crystal; case; theory; remark; ΔEa,app (covered − clean), with gas-phase reference states [eV]
the reaction CH3CH(CH3)OH* → CH3C(CH3)OH* + H* on Ru(0001) precovered with 1.9 chd per nm²; 1.59 nm² cell, chd: 1,3-cyclohexadiene; optB88-vdW//rev-vdW-DF2; "the same calculation in rev-vdW-DF2 missed its lab check on clean surfaces' barriers; the clean surface's cell may differ in width"; 0.11
the reaction H2O* → OH* + H* on Rh(111) precovered with 1.3 hfac per nm²; 1.57 nm² cell, hfac: hexafluoroacetylacetonate; rev-vdW-DF2; "this method missed its lab check on clean surfaces' barriers; the clean surface's cell may differ in width"; -0.18
the reaction CH3CH(CH3)OH* → CH3C(CH3)OH* + H* on Mo(110) precovered with 2.3 acac per nm²; 1.75 nm² cell, acac: acetylacetonate; r2SCAN+rVV10//rev-vdW-DF2; "the same calculation in rev-vdW-DF2 missed its lab check on clean surfaces' barriers; the layer has a lower arrangement that the search missed; the barrier may be too high, as the path starts above the reactants' lowest state; the clean surface's cell may differ in width"; 0.59
the reaction CH3CH2I* → CH2CH2I* + H* on Ir(111) precovered with 2.5 Me-amd per nm²; 1.61 nm² cell, Me-amd: N,N'-dimethylacetamidinate; rev-vdW-DF2; "this method missed its lab check on clean surfaces' barriers; the clean surface's cell may differ in width"; 1.02